Relaxed structures from a DFT study of the ligand transfer O* + Hacnac → O-H* + acnac* (acnac = 4-iminopent-2-en-2-olate), which hands acnac to a top Mg atom (originally bonded to 5 O) on bare MgO(100)

They can include metastable forms and reference structures, such as a clean host or a free molecule. Learned potentials proposed many of the starting structures, and made any amorphous part.

A slab (C5H9Mg48NO49), relaxed in r2SCAN+rVV10 with the first 32 atoms held:
112
Lattice="11.8655 0 0 0 11.8655 0 0 0 22.5" pbc="T T F"
O 1.464 1.476 6
O 4.431 1.476 6
O 7.397 1.476 6
O 10.364 1.476 6
Mg 2.948 2.96 6.04
Mg 5.915 2.96 6.04
Mg 8.881 2.96 6.04
Mg 11.847 2.96 6.04
O 1.464 4.442 6
O 4.431 4.442 6
O 7.397 4.442 6
O 10.364 4.442 6
Mg 2.948 5.926 6.04
Mg 5.915 5.926 6.04
Mg 8.881 5.926 6.04
Mg 11.847 5.926 6.04
O 1.464 7.408 6
O 4.431 7.408 6
O 7.397 7.408 6
O 10.364 7.408 6
Mg 2.948 8.892 6.04
Mg 5.915 8.892 6.04
Mg 8.881 8.892 6.04
Mg 11.847 8.892 6.04
O 1.464 10.375 6
O 4.431 10.375 6
O 7.397 10.375 6
O 10.364 10.375 6
Mg 2.948 11.859 6.04
Mg 5.915 11.859 6.04
Mg 8.881 11.859 6.04
Mg 11.847 11.859 6.04
Mg 1.465 1.475 8.116
Mg 4.442 1.486 8.131
Mg 7.388 1.486 8.132
Mg 10.362 1.476 8.118
O 2.942 2.956 8.115
O 5.915 2.958 8.133
O 8.886 2.959 8.119
O 11.848 2.959 8.118
Mg 1.466 4.442 8.116
Mg 4.439 4.429 8.128
Mg 7.388 4.429 8.133
Mg 10.364 4.439 8.116
O 2.944 5.931 8.117
O 5.917 5.934 8.125
O 8.882 5.932 8.118
O 11.847 5.927 8.12
Mg 1.465 7.408 8.117
Mg 4.428 7.406 8.118
Mg 7.398 7.407 8.119
Mg 10.366 7.41 8.116
O 2.948 8.893 8.12
O 5.916 8.89 8.122
O 8.879 8.89 8.124
O 11.847 8.892 8.121
Mg 1.464 10.376 8.116
Mg 4.43 10.38 8.117
Mg 7.399 10.381 8.118
Mg 10.364 10.378 8.119
O 2.946 11.855 8.118
O 5.913 11.853 8.122
O 8.883 11.855 8.119
O 11.847 11.857 8.12
Mg 5.917 0.001 10.201
O 1.462 1.475 10.242
O 4.413 1.46 10.243
O 7.41 1.463 10.232
O 10.368 1.476 10.24
Mg 2.947 2.962 10.182
Mg 8.88 2.954 10.197
Mg 11.847 2.958 10.197
O 1.459 4.441 10.24
O 10.371 4.443 10.239
O 4.407 4.451 10.209
O 7.426 4.457 10.235
Mg 2.944 5.918 10.195
Mg 5.891 5.91 10.195
Mg 8.898 5.92 10.175
Mg 11.85 5.923 10.197
O 1.465 7.409 10.245
O 10.366 7.409 10.242
Mg 2.943 8.894 10.191
Mg 5.912 8.904 10.185
Mg 8.886 8.899 10.198
Mg 11.848 8.893 10.198
O 1.463 10.374 10.242
O 4.43 10.371 10.247
O 7.397 10.372 10.244
O 10.365 10.375 10.244
Mg 2.945 11.858 10.19
Mg 8.879 11.863 10.198
Mg 11.846 11.861 10.198
O 4.428 7.419 10.253
O 7.403 7.417 10.284
Mg 5.918 2.95 10.367
H 6.75 4.93 12.329
H 6.89 6.682 12.345
O 5.863 3.218 12.503
N 6.395 5.841 12.626
H 3.828 1.694 12.693
H 4.545 7.804 12.832
C 4.861 3.468 13.215
C 5.275 5.899 13.359
C 3.95 2.327 13.577
C 4.545 4.772 13.684
C 4.821 7.266 13.746
H 2.983 2.654 13.957
H 5.626 7.821 14.234
H 4.44 1.717 14.341
H 3.655 4.906 14.281
H 3.959 7.228 14.407

A slab (C5H9Mg48NO49), relaxed in r2SCAN+rVV10 with the first 32 atoms held:
112
Lattice="11.8655 0 0 0 11.8655 0 0 0 22.5" pbc="T T F"
O 1.464 1.476 6
O 4.431 1.476 6
O 7.397 1.476 6
O 10.364 1.476 6
Mg 2.948 2.96 6.04
Mg 5.915 2.96 6.04
Mg 8.881 2.96 6.04
Mg 11.847 2.96 6.04
O 1.464 4.442 6
O 4.431 4.442 6
O 7.397 4.442 6
O 10.364 4.442 6
Mg 2.948 5.926 6.04
Mg 5.915 5.926 6.04
Mg 8.881 5.926 6.04
Mg 11.847 5.926 6.04
O 1.464 7.408 6
O 4.431 7.408 6
O 7.397 7.408 6
O 10.364 7.408 6
Mg 2.948 8.892 6.04
Mg 5.915 8.892 6.04
Mg 8.881 8.892 6.04
Mg 11.847 8.892 6.04
O 1.464 10.375 6
O 4.431 10.375 6
O 7.397 10.375 6
O 10.364 10.375 6
Mg 2.948 11.859 6.04
Mg 5.915 11.859 6.04
Mg 8.881 11.859 6.04
Mg 11.847 11.859 6.04
Mg 1.465 1.476 8.116
Mg 4.442 1.486 8.131
Mg 7.388 1.487 8.132
Mg 10.362 1.476 8.118
O 2.942 2.956 8.115
O 5.915 2.959 8.132
O 8.886 2.96 8.119
O 11.848 2.959 8.119
Mg 1.466 4.442 8.116
Mg 4.44 4.43 8.129
Mg 7.388 4.429 8.134
Mg 10.364 4.439 8.116
O 2.944 5.93 8.117
O 5.917 5.934 8.126
O 8.881 5.931 8.119
O 11.847 5.927 8.12
Mg 1.465 7.407 8.117
Mg 4.428 7.406 8.118
Mg 7.398 7.407 8.119
Mg 10.366 7.41 8.116
O 2.948 8.893 8.12
O 5.916 8.89 8.123
O 8.879 8.89 8.123
O 11.847 8.892 8.121
Mg 1.464 10.376 8.116
Mg 4.431 10.38 8.116
Mg 7.399 10.381 8.118
Mg 10.363 10.378 8.119
O 2.946 11.855 8.118
O 5.913 11.853 8.121
O 8.883 11.856 8.119
O 11.847 11.857 8.12
Mg 5.917 0.001 10.2
O 1.463 1.475 10.242
O 4.413 1.46 10.241
O 7.411 1.463 10.232
O 10.368 1.476 10.241
Mg 2.947 2.963 10.181
Mg 8.88 2.954 10.198
Mg 11.847 2.958 10.197
O 1.46 4.442 10.241
O 10.371 4.443 10.24
O 4.407 4.451 10.21
O 7.425 4.457 10.237
Mg 2.944 5.918 10.196
Mg 5.89 5.912 10.197
Mg 8.898 5.92 10.177
Mg 11.85 5.923 10.197
O 1.464 7.409 10.244
O 10.365 7.41 10.242
Mg 2.944 8.895 10.189
Mg 5.913 8.904 10.183
Mg 8.886 8.899 10.198
Mg 11.847 8.893 10.198
O 1.464 10.374 10.241
O 4.43 10.372 10.245
O 7.397 10.372 10.243
O 10.365 10.375 10.244
Mg 2.945 11.858 10.189
Mg 8.879 11.863 10.198
Mg 11.846 11.861 10.198
O 4.428 7.419 10.251
O 7.402 7.417 10.286
Mg 5.918 2.949 10.368
H 6.746 4.92 12.332
H 6.89 6.672 12.37
O 5.861 3.208 12.502
N 6.394 5.829 12.641
H 3.808 1.695 12.667
H 4.566 7.806 12.89
C 4.857 3.452 13.215
C 5.279 5.88 13.381
C 3.941 2.31 13.561
C 4.546 4.752 13.697
C 4.833 7.243 13.792
H 2.98 2.634 13.958
H 4.436 1.682 14.306
H 3.656 4.884 14.295
H 5.64 7.78 14.296
H 3.969 7.2 14.449

A slab (C5H9Mg48NO49), relaxed in r2SCAN+rVV10 with the first 32 atoms held:
112
Lattice="11.8655 0 0 0 11.8655 0 0 0 22.5" pbc="T T F"
O 1.464 1.476 6
O 4.431 1.476 6
O 7.397 1.476 6
O 10.364 1.476 6
Mg 2.948 2.96 6.04
Mg 5.915 2.96 6.04
Mg 8.881 2.96 6.04
Mg 11.847 2.96 6.04
O 1.464 4.442 6
O 4.431 4.442 6
O 7.397 4.442 6
O 10.364 4.442 6
Mg 2.948 5.926 6.04
Mg 5.915 5.926 6.04
Mg 8.881 5.926 6.04
Mg 11.847 5.926 6.04
O 1.464 7.408 6
O 4.431 7.408 6
O 7.397 7.408 6
O 10.364 7.408 6
Mg 2.948 8.892 6.04
Mg 5.915 8.892 6.04
Mg 8.881 8.892 6.04
Mg 11.847 8.892 6.04
O 1.464 10.375 6
O 4.431 10.375 6
O 7.397 10.375 6
O 10.364 10.375 6
Mg 2.948 11.859 6.04
Mg 5.915 11.859 6.04
Mg 8.881 11.859 6.04
Mg 11.847 11.859 6.04
Mg 1.47 1.475 8.117
Mg 4.441 1.486 8.132
Mg 7.384 1.486 8.134
Mg 10.362 1.476 8.119
O 2.943 2.96 8.121
O 5.914 2.958 8.131
O 8.889 2.956 8.126
O 11.845 2.957 8.122
Mg 1.47 4.443 8.117
Mg 4.44 4.432 8.131
Mg 7.386 4.434 8.129
Mg 10.362 4.445 8.118
O 2.945 5.928 8.118
O 5.911 5.932 8.114
O 8.885 5.929 8.118
O 11.848 5.925 8.12
Mg 1.466 7.409 8.117
Mg 4.43 7.408 8.116
Mg 7.397 7.407 8.116
Mg 10.362 7.408 8.117
O 2.947 8.892 8.12
O 5.914 8.892 8.119
O 8.881 8.892 8.12
O 11.847 8.892 8.121
Mg 1.467 10.375 8.119
Mg 4.431 10.378 8.118
Mg 7.394 10.375 8.116
Mg 10.365 10.373 8.116
O 2.945 11.856 8.119
O 5.914 11.853 8.119
O 8.886 11.857 8.119
O 11.845 11.859 8.123
O 7.41 1.449 10.237
O 1.462 1.476 10.243
O 4.419 1.464 10.234
Mg 2.956 2.957 10.199
Mg 8.867 2.983 10.198
Mg 11.859 2.96 10.184
O 1.461 4.443 10.248
O 4.415 4.459 10.235
O 7.406 4.467 10.208
Mg 2.949 5.927 10.192
Mg 5.914 5.925 10.18
Mg 8.874 5.929 10.198
Mg 11.849 5.93 10.191
O 1.464 7.41 10.242
O 4.431 7.412 10.243
O 7.396 7.413 10.244
O 10.364 7.409 10.244
Mg 2.95 8.893 10.198
Mg 5.913 8.893 10.195
Mg 8.878 8.889 10.197
Mg 11.848 8.891 10.198
O 1.464 10.374 10.243
O 4.431 10.371 10.241
O 7.398 10.368 10.24
O 10.364 10.373 10.242
Mg 8.875 11.841 10.176
Mg 2.952 11.86 10.199
Mg 5.909 11.86 10.198
Mg 11.854 11.853 10.197
O 10.373 1.47 10.284
O 10.374 4.445 10.252
Mg 5.903 2.959 10.364
H 7.892 2.135 12.339
H 9.641 1.976 12.355
O 6.185 3.059 12.503
N 8.806 2.482 12.632
H 10.804 4.3 12.842
H 4.462 4.797 12.948
C 6.459 4.079 13.175
H 5.672 6.086 13.19
C 8.878 3.61 13.356
C 5.369 5.075 13.479
C 7.766 4.367 13.659
C 10.251 4.04 13.752
H 7.913 5.268 14.238
H 10.784 3.228 14.252
H 10.223 4.908 14.407
H 5.179 5.103 14.556
